{"formula": "Cu3CdFe4O12", "sg": "Im-3", "xc": "r²SCAN+U", "free-carrier plasma frequency [eV]": 0.99, "v_F,rms [×10⁵ m/s]": 2.10, "ρ_0λ product [×10⁻¹⁶ Ω m²]": 109, "degree of transport spin polarisation [%]": 100}